Q: What does PBE give for TaSi$_{3}$C$_{2}$Ge$_{2}$ [Cm]?
A: The electronic density of states near the Fermi level (within about 0.2 eV) is 0.249 states/eV per atom.

Q: What does LDA give for PbSi4C3Ge2 [R3m] (at 2 GPa)?
A: The electronic density of states near the Fermi level (within about 0.2 eV) is 0.161 states/eV per atom.

Task: estimate the PW91 result for ZrNbMn intermetallic [Imma] (-0.8% [001] uniaxial strain).
Answer: electronic density of states near the Fermi level (within about 0.2 eV) 0.885 states/eV per atom, spin polarization near E$_{F}$ 9.28 % and largest local magnetic moment (spin contribution) 0.481 μ_B

Q: What does rev-vdW-DF2 give for WNbGeSi$_{3}$ [Amm2] (under biaxial strain of +2.4% in the (100) plane)?
A: The electronic density of states near the Fermi level (within about 0.2 eV) is 0.281 states/eV per atom.

Task: estimate the PBE+rVV10L result for Ta3TiB4 [Pm-3m] (on the lattice of Ta3TiC4).
Answer: electronic density of states near the Fermi level (within about 0.2 eV) 0.215 states/eV per atom

Task: estimate the AM05 result for AlB2-type ScB2 [P6/mmm] (at 12 GPa).
Answer: electronic density of states near the Fermi level (within about 0.2 eV) 0.302 states/eV per atom and mean Fermi velocity ⟨v$_{F}$⟩ 6.180 10⁵ m/s

Q: What does optB88-vdW give for TaSSe [P3m1] (cell parameters taken from HfSSe)?
A: The electronic density of states near the Fermi level (within about 0.2 eV) is 0.834 states/eV per atom and the mean Fermi velocity ⟨v$_{F}$⟩ is 3.488 10⁵ m/s.

Q: What does PBEsol give for bcc Al?
A: The electronic density of states near the Fermi level (within about 0.2 eV) is 0.426 states/eV per atom and the mean Fermi velocity ⟨v$_{F}$⟩ is 15.82 10⁵ m/s.

Task: estimate the LDA result for NiAs-type CrSb [P6$_{3}$/mmc].
Answer: electronic density of states near the Fermi level (within about 0.2 eV) 0.600 states/eV per atom, mean Fermi velocity ⟨v$_{F}$⟩ 4.340 10⁵ m/s, spin polarization near E$_{F}$ 19.77 % and largest local magnetic moment (spin contribution) 2.708 μ_B
In the lab, it shows an ordered moment of 2.7 μB (hexagonal, for Cr, neutron diffraction).

Task: estimate the WC result for ZrPb intermetallic [Pnma].
Answer: electronic density of states near the Fermi level (within about 0.2 eV) 0.338 states/eV per atom

Task: estimate the PBEsol result for LaCu$_{4}$Ni intermetallic [Cmmm] (under biaxial strain of -2% in the (001) plane).
Answer: electronic density of states near the Fermi level (within about 0.2 eV) 0.538 states/eV per atom, total energy per atom referenced to zero strain 8.166 meV per atom and average in-plane stress (tensile positive) -4.452 GPa

Task: estimate the PW91 result for Mo$_{3}$Fe$_{3}$Ga$_{2}$ intermetallic [R$\bar{3}$m].
Answer: electronic density of states near the Fermi level (within about 0.2 eV) 0.710 states/eV per atom, spin polarization near E$_{F}$ 21.21 % and largest local magnetic moment (spin contribution) 1.981 μ_B

Task: estimate the PBEsol result for TaMo intermetallic [R$\bar{3}$m].
Answer: electronic density of states near the Fermi level (within about 0.2 eV) 0.736 states/eV per atom

Q: What does WC give for MoPt intermetallic [P$\bar{3}$m1] (cell parameters taken from MoRu)?
A: The electronic density of states near the Fermi level (within about 0.2 eV) is 1.110 states/eV per atom.

Task: estimate the LDA result for the beryllium silicide Be$_{2}$Si [Fm$\bar{3}$m] (under biaxial strain of +0.5% in the (001) plane).
Answer: electronic density of states near the Fermi level (within about 0.2 eV) 0.133 states/eV per atom, total energy per atom referenced to zero strain 0.220 meV per atom and average in-plane stress (tensile positive) 0.508 GPa

Task: estimate the PBE+D3 result for GeSi$_{3}$C$_{6}$ [Cm] (under biaxial strain of +1.2% in the (010) plane).
Answer: electronic density of states near the Fermi level (within about 0.2 eV) 0.138 states/eV per atom

Q: What does LDA (VWN) give for the lead germanide Pb$_{3}$Ge$_{2}$ [R$\bar{3}$m]?
A: The electronic density of states near the Fermi level (within about 0.2 eV) is 0.524 states/eV per atom.

Q: What does PBEsol give for Ga$_{2}$PSb [R3m] (remark: doubtful)?
A: The electronic density of states near the Fermi level (within about 0.2 eV) is 0.034 states/eV per atom.

Q: What does r2SCAN give for RhTe2 [Pnnm] (remark: doubtful: the average over energy may be far from the value at the Fermi level itself, and can even change the other way)?
A: The electronic density of states near the Fermi level (within about 0.2 eV) is 0.733 states/eV per atom.

Task: estimate the r2SCAN+rVV10 result for the barium iron molybdenum selenide Ba$_{2}$FeMoSe$_{6}$ [I4/m] (at 6 GPa).
Answer: electronic density of states near the Fermi level (within about 0.2 eV) 0.785 states/eV per atom, spin polarization near E$_{F}$ 5.99 % and largest local magnetic moment (spin contribution) 2.834 μ_B

Q: What does PBEsol give for MoNBr [Cmmm] (at 6 GPa)?
A: The electronic density of states near the Fermi level (within about 0.2 eV) is 0.716 states/eV per atom.

Task: estimate the PBEsol result for Ti$_{2}$CN [P4/mmm].
Answer: electronic density of states near the Fermi level (within about 0.2 eV) 0.305 states/eV per atom and mean Fermi velocity ⟨v$_{F}$⟩ 6.111 10⁵ m/s

Q: What does SCAN give for ZrHf$_{2}$Se$_{4}$Te$_{2}$ [C2/m]?
A: The electronic density of states near the Fermi level (within about 0.2 eV) is 0.100 states/eV per atom.

Q: What does revTPSS give for tetragonal Cs2AgAsBr6 [P4/mmm, #123]?
A: The electronic density of states near the Fermi level (within about 0.2 eV) is 0.132 states/eV per atom.

Q: What does WC give for the hafnium zirconium titanium nitride HfZrTiN$_{3}$ [P3m1] (+3% biaxial strain parallel to (0001), zero out-of-plane strain)?
A: The electronic density of states near the Fermi level (within about 0.2 eV) is 0.357 states/eV per atom.

Task: estimate the LDA result for MoHfCO [P3m1] (cell parameters taken from HfMoCN).
Answer: electronic density of states near the Fermi level (within about 0.2 eV) 0.410 states/eV per atom and mean Fermi velocity ⟨v$_{F}$⟩ 2.601 10⁵ m/s

Task: estimate the PBE result for TiCoSi [P-62m] (-1.5% biaxial strain in the (0001) plane).
Answer: electronic density of states near the Fermi level (within about 0.2 eV) 0.648 states/eV per atom

Q: What does PBEsol give for Au$_{3}$CuSn$_{4}$ intermetallic [P$\bar{3}$m1] (+2.4% axial strain along [1$\bar{1}$00] at fixed cross-section)?
A: The electronic density of states near the Fermi level (within about 0.2 eV) is 0.351 states/eV per atom, the total energy per atom referenced to zero strain is 3.756 meV per atom and the σ (uniaxial, tension positive) is 2.508 GPa.

Q: What does LDA give for the bismuth selenide Bi$_{3}$Se$_{4}$ [R$\bar{3}$m] (-0.8% [1$\bar{1}$00] uniaxial strain)?
A: The electronic density of states near the Fermi level (within about 0.2 eV) is 0.409 states/eV per atom and the σ (uniaxial, tension positive) is 0.073 GPa.

Task: estimate the PBEsol result for Li$_{4}$CoCuIn$_{2}$ intermetallic [R3m].
Answer: electronic density of states near the Fermi level (within about 0.2 eV) 0.529 states/eV per atom, spin polarization near E$_{F}$ -15.88 % and largest local magnetic moment (spin contribution) 0.302 μ_B

Task: estimate the LDA result for AuSbS$_{2}$ [P4mm] (+2.4% [110] uniaxial strain).
Answer: electronic density of states near the Fermi level (within about 0.2 eV) 0.233 states/eV per atom and mean Fermi velocity ⟨v$_{F}$⟩ 10.44 10⁵ m/s

Q: What does PBEsol give for Zn$_{2}$TeSe [R$\bar{3}$m] (cell parameters taken from Mn$_{2}$TeSe)?
A: The electronic density of states near the Fermi level (within about 0.2 eV) is 0.364 states/eV per atom and the mean Fermi velocity ⟨v$_{F}$⟩ is 5.634 10⁵ m/s.